baddeleyite-type hafnium(IV) oxide, H–O complex (H_i–O_i), spin magnetic moments of 0 and 1 μB in charge states +1 and 0, respectively, metastable in charge state 0 / DD-r2SCAN (remark: a lower electronic state was found; one charge is never the lowest (negative U); from an extrapolated curve; such values missed their lab check) / Franck–Condon energy E_FC in final charge state 0, from the ground-state geometry of initial charge state +1 4.04 eV / S_HR in charge state 0, from the geometry of charge state +1 120
polar orthorhombic (Pca21) Hf0.5Zr0.5O2 with Sc on 12.5% of the cation sites and compensating vacancies on 3.12% of the O sites, (001) film, 0% biaxial strain, one Hf14Zr14Sc4O62 SQS, lowest-barrier unconstrained switching path found, 32 f.u. / HSE06 on r2SCAN+rVV10 geometries (remark: not checked against measurements) / energy barrier for polarization reversal 23.2 meV per formula unit
InP (space group F-43m), In vacancy at the In core of the perfect 60° dislocation, Burgers vector 1/2⟨110⟩, line along ⟨110⟩, glide plane (111), core structure: glide set, with a 5/7 ring and a single period, one defect per 16.7 Å of line / r²SCAN (remark: this method missed its lab check in Si; a neighbour fills the vacancy at the core or in the bulk) / segregation energy to the dislocation for charge state 0, sign chosen so that positive means attraction 2.27 eV
amorphous In-Ga-Zn oxide (In:Ga:Zn = 1:1:2), O atom (neighbours Zn at 1.96 Å (which has 4 O), Zn at 1.98 Å (4 O), Zn at 2.01 Å (4 O), In at 2.20 Å (6 O); 2.57 Å from the defect) at an O vacancy (charge 0; the missing O was bonded to 1 Ga and 3 Zn; nearest metals Ga at 1.4 Å, Zn at 1.7 Å, Zn at 2.0 Å, Zn at 2.2 Å and In at 2.9 Å), 1 eV broadening, energy scale calibrated to ZnO's measured peak / r2SCAN with half a core hole (remark: not checked against measurements; a learned potential made the glass) / O K-edge absorption intensity at the top of peak 1 of 3 (as a cross section) 1.38 Mb / O K-edge absorption cross section at the 2nd of 3 peaks 0.73 Mb / σ_peak (O K-edge XAS, peak 3 of 3) 0.82 Mb